First-principles data

LDA gives KBa2O6Br (Fm-3m) a Poisson's ratio (Hill average) of 0.282, a longitudinal speed of sound in a polycrystal of 5.369 km/s, a transverse speed of sound in a polycrystal of 2.957 km/s and an elastic Debye temperature of 404.0 K.

r2SCAN+D3(BJ) predicts that ordered Hf0.8Ti0.2SSe (P3m1) has a calculated band gap of 0.2 eV.

GGA-PBEsol gives Cs2SiH6 (Fm-3m) (+2% [001] uniaxial strain, lateral dimensions fixed) an energy relative to the unstrained cell of -0.014 meV/atom and a uniaxial stress, positive in tension of 0.606 GPa.

PET-OMat-S (machine-learned potential) predicts that Pb3HgTe4 (C2/c) (P1 order with 42% unlike pairs) has a formation energy of -0.3 eV per atom.